Simulation summary

gallium antimonide (GaSb), under +4.5% shear between [110] and [001] by BLYP → strain energy 6.355 meV/atom, τ 1.396 GPa
Zr2AgAl (space group P4/mmm), +1.5% [110] uniaxial strain by EAM (force field) → strain energy 0.322 meV/atom, uniaxial tensile stress (negative in compression) 0.354 GPa
Ca2LaNbO6 (space group R3), under biaxial strain of -1% in the (0001) plane by DFT (LDA) → strain energy 2.325 meV/atom, mean biaxial stress (tension positive) -2.650 GPa
MgHgS2 (space group P-4m2), -3% [100] uniaxial strain by DFT (r2SCAN) → strain energy 3.592 meV/atom, uniaxial tensile stress (negative in compression) -1.563 GPa
MgHgSn2As3P (space group P1), +2.25% (001) biaxial strain, out-of-plane dimension fixed by PET-OMat-S (machine-learned potential) → strain energy 8.943 meV/atom, mean biaxial stress (tension positive) 2.128 GPa
BaCuAs2 (space group Cmcm), -1.5% biaxial strain in the (001) plane by PET-MAD-S 1.6 (machine-learned potential) → strain energy 3.793 meV/atom, mean biaxial stress (tension positive) -1.839 GPa
InCdGaF6 (space group P312), under biaxial strain of +1.2% in the (0001) plane by DFT (PBEsol) → strain energy 1.347 meV/atom, mean biaxial stress (tension positive) 1.071 GPa
SrCu2O2 (space group I41/amd), +1% uniaxial strain along [001] by rigid-ion Morse (force field) (remark: doubtful: it relaxed to a cell whose proportions differ from the given one's by over 8%) → strain energy 0.678 meV/atom, uniaxial tensile stress (negative in compression) 1.569 GPa